Computed values

CuSc3O5 [Pbam]; r2SCAN+U; rigidity modulus 51 GPa; E-modulus 137 GPa